* amorphous In-Ga-Zn-O (In:Ga:Zn = 1:2:1), 18 Zn atoms, pristine structure from quench run 8: r²SCAN (remark: not checked against measurements; a learned potential made the glass) SD over atoms of the Zn 1s chemical shift (initial state) 0.26 eV, lowest Zn 1s binding energy relative to the mean over Zn atoms (initial state) -0.52 eV, most positive initial-state Zn 1s chemical shift from the average binding energy of these zinc atoms 0.43 eV